β-gallium nitride, [110] axis strained uniaxially by -0.8% by Stillinger-Weber (force field) → energy difference ΔE with respect to the unstrained lattice 0.646 meV atom⁻¹, uniaxial tensile stress (negative in compression) -2.289 GPa
Sn4GeTe5 (I4), (001) plane strained biaxially by +2% by DFT-PBEsol (remark: doubtful: the gap is so narrow that the bands may be inverted) → mh* (harmonic average over directions) 0.140 m_0